Task: estimate the AM05 result for CoPd (R3̄m, no. 166) (biaxial ε∥ = -0.75%, (0001) plane) (remark: not the ground state).
Answer: calculated bandgap energy 0.0 eV
As measured, unstrained Pd0.5Co0.5 (alloy) has a band gap of 0 eV (metallic, no gap).

Task: estimate the PBEsol result for Na₂SiMoO₆ (R3̄, no. 148) (remark: doubtful).
Answer: orientationally averaged effective hole mass (harmonic average) 1.722 m₀

Task: estimate the PET-OMat-S (machine-learned potential) result for ZrTaNb4N6 (P3m1).
Answer: C44 159.8 GPa

Task: estimate the PBE result for Pd3Pb2S2 (R-3m) (+2% uniaxial strain along [11-20]).
Answer: strain-induced change in total energy 1.111 meV/atom and uniaxial stress (tension positive) 0.808 GPa